Simulation summary

* tetragonal Ti2WCu intermetallic (P4/mmm): WC calculated VBM–CBM gap 0.00 eV